Computed values

hydroxylated anatase TiO<sub>2</sub>(001) at a terminal OH coverage of 4.7 nm⁻², Cl atom (bonded to Mo) of intact adsorbed MoO2Cl2, coverage 0.78 per nm² by r2SCAN on r2SCAN+rVV10 geometries (remark: the real surface's full reconstruction is left out) => atoms-in-molecules (AIM) charge on Cl in the ground state -0.45 e, Bader charge of Cl with the core hole (hole charge included) 0.14 e, extra electrons in the adsorbate's Bader volumes with the core hole relative to the ground state (overestimate of charge transfer) 0.26
pristine InP(110), Cl atom (in Cl2HSi; bonded to Si; one of 2 alike) of reacted SiHCl3 (split into Cl2HSi (on P) and Cl (on In)), coverage 0.68 per nm² by r2SCAN on r2SCAN+rVV10 geometries (remark: other products may be lower) => atoms-in-molecules (AIM) charge on Cl in the ground state -0.75 e, Bader charge of Cl with the core hole (hole charge included) -0.03 e, extra electrons in the adsorbate's Bader volumes with the core hole relative to the ground state (overestimate of charge transfer) 0.35
hexagonal VN (vanadium nitride) (space group P-6m2, No. 187), Cl interstitial defect, most stable site, Cl takes a site of N and pushes that atom out, Cl next to 6 V and 9 N, host N displaced off the lattice sites by r²SCAN => QTAIM atomic charge q(Cl) -0.89 e, Bader atomic volume of chlorine 12.4 Å³
pristine NiAl(110), Cl atom (bonded to W, and to Al of the surface; Cl-W 2.72 Å, Cl-surface Al 2.27 Å) of intact adsorbed WOCl4, coverage 1.08 per nm² by r2SCAN on r2SCAN+rVV10 geometries (remark: partly dissociated, with a bond stretched by over 18%) => atoms-in-molecules (AIM) charge on Cl in the ground state -0.76 e, Bader charge of Cl with the core hole (hole charge included) -0.10 e, extra electrons in the adsorbate's Bader volumes with the core hole relative to the ground state (overestimate of charge transfer) 0.54